Simulation summary

crystal & space group & case & method & remark & result \\
\hline
Sn4PdLa2 & Pm & - & PBEsol & doubtful: a label or description may not fit the structure that was computed & unit cell dimension c 9.266 angstrom \\
HgCd5O6 & C2/m & Zn at the Cd position (site 2 of 3), 1 out of 15 & PBEsol & doubtful: the average over energy may be far from the value at the Fermi level itself, and can even change the other way & density of states within about 0.4 eV of the Fermi energy 0.284 states/eV per atom \\
HfZrMoZn & P4mm & - & PBEsol & - & bulk modulus B0 132 GPa \\
SrIr2In9 & P6/mmm & neutral In vacancy (10-fold site), 36-atom cell, from the pure elements & r²SCAN & - & energy of formation 0.90 eV \\
Ir2Si & Fm-3m & (311) facet, 11.8 Å thick & r2SCAN+SOC & - & density of states within about 0.2 eV of the Fermi energy 0.793 states/eV per atom \\
Pd4IrMg5 & P4/mmm & Ni at the Ir position, 1 out of 4 & r²SCAN & - & density of states within about 0.4 eV of the Fermi energy 0.286 states/eV per atom \\
Al5Sb3Se3 & Pmm2 & Si at the Al position (next to 3 Sb and 1 Se), dopant: Si, 10% & LDA & - & calculated widest gap in the density of states around EF 0.821 eV; calculated ε(lowest unoccupied) − ε(highest occupied) 0.000 eV \\
monoclinic Cu2SiS3 & - & Cr at the Cu position (site 1 of 2), dopant: Cr, 25% & r²SCAN & - & net μ_spin per cell 5 μB; largest atomic spin magnetic moment 3.863 μB \\
HfTi2Se6 & P-31m & sheet, 2 layers & rVV10 & - & cleaving energy 0.44 J m-2 \\
KMoPO5Cl & P4/nmm & (100) surface, 9.7 Å film & LDA & - & largest atomic spin magnetic moment 0.761 μB \\
InAgS2 & Pmn21 & - & BEEF-vdW & doubtful: it includes the strain energy of another functional's geometry & formation energy -0.40 eV atom⁻¹ \\
HgCd2MgTe4 & I-4 & - & SCAN+rVV10 & - & average volume per atom 34.0 Å3/atom \\
CsKC2 & Pnma & (010) surface, 5.9 Å film & HSE06 & - & calculated minimum vertical band gap 3.078 eV \\
Ni2PtRh2Co3 & Cm & - & HSE06 & doubtful: it includes the strain energy of another functional's geometry & formation energy -0.21 eV atom⁻¹ \\
CaZn2Al2 & I4/mmm & (100) surface, 6.1 Å film & HISS & - & calculated bandgap energy 0.00 eV \\
wolframite-type VInO4 & P2/c & W at the vanadium position, 1 out of 4 & LAK & - & net μ_spin per cell 1 μB; largest atomic spin magnetic moment 0.494 μB \\
ordered BaIn2.5Al1.5 & C222 & Sn at the Al position (5-fold site), 1 out of 9 & optB88-vdW & - & density of states within about 0.4 eV of the Fermi energy 0.320 states/eV per atom \\
AgRhF5 & C2/c & neutral F vacancy (site 2 of 3), 28-atom cell, from the pure elements & r2SCAN+rVV10 & doubtful: it includes the strain energy of another functional's geometry & energy of formation 2.93 eV \\
GaPO2S2 & P1 & I at the S position (site 1 of 2), 1 out of 12 & HSE06 & - & calculated widest gap in the density of states around EF 1.565 eV; calculated ε(lowest unoccupied) − ε(highest occupied) 1.390 eV; net μ_spin per cell 1 μB; largest atomic spin magnetic moment 0.127 μB \\
Cd3SeTe2 & Cm & neutral missing Cd atom (site 4 of 6), 36 atoms/cell & HSE06 & doubtful: the run may have ended in a false, metastable or unconverged electronic or spin state & calculated widest gap in the density of states around EF 1.394 eV; calculated ε(lowest unoccupied) − ε(highest occupied) 0.000 eV \\
FeLiO3 & Pnna & (100) facet, 9.5 Å thick & HSE06 & not the ground state & VBM depth below vacuum 7.68 eV \\
MgZn3O4 & - & (100) film, about 11 Å thick, with Cd for the outermost Zn & HSE06 & - & VBM depth below vacuum 3.93 eV \\
MnCa2SbO6 & C2/m & - & r²SCAN & not the ground state & unit-cell edge length a 9.639 angstrom; b-axis lattice constant 5.398 angstrom; unit cell dimension c 5.394 angstrom \\
SrRuSn3 & I4mm & (100) surface, 7.2 Å film & HSE06 & - & E_vac − EF 3.92 eV \\
β-TaNO & - & Ge at the Ta position, 1 out of 8 & r²SCAN & - & net μ_spin per cell 1 μB; largest atomic spin magnetic moment 0.497 μB \\
BiSnPt2 & Pmmn & - & PET-OMAD-S (machine-learned potential) & - & average volume per atom 21.3 Å3/atom \\
Mo2VTi2 & R-3m & (0001) facet, 13.5 Å thick & r2SCAN+SOC & - & density of states within about 0.2 eV of the Fermi energy 1.175 states/eV per atom \\
Bi2SnHg & R-3m & (11-20) facet, 8.8 Å thick & HSE06 & doubtful: it includes the strain energy of another functional's geometry & surface energy σ 0.31 J m-2 \\
BaZnIn3 & I4mm & (100) surface, 7.1 Å film & r²SCAN & - & average nearest-neighbor distance ⟨dNN⟩ 2.964 angstrom; geometric slab thickness excluding atomic radii 5.177 angstrom; minimum distance between any two atoms 2.747 angstrom \\
Mg3BN3 & P63/m & - & HSE06 & - & calculated bandgap energy 3.24 eV \\
Y5SnTe4 & I4/m & - & WC & - & density of states within about 0.4 eV of the Fermi energy 0.480 states/eV per atom \\
IrLaGeN & P4/nmm & - & HSE06 & doubtful: it includes the strain energy of another functional's geometry & formation energy -1.01 eV atom⁻¹ \\